Calculated properties

At the DFT (r2SCAN) level, the (100) surface plane of intermetallic TaPd (P4/nmm) (4.9-Å-thick slab) shows an average nearest-neighbor distance of 2.680 angstrom, a z_max − z_min of the slab's atomic positions of 3.457 angstrom and a shortest interatomic distance of 2.636 angstrom. According to DFT (r2SCAN), the (100) surface plane of intermetallic Zr₂Co₂Sn (Cmmm) (5.8-Å-thick slab) has an average nearest-neighbor distance of 2.519 angstrom, a z_max − z_min of the slab's atomic positions of 4.122 angstrom and a shortest interatomic distance of 2.481 angstrom.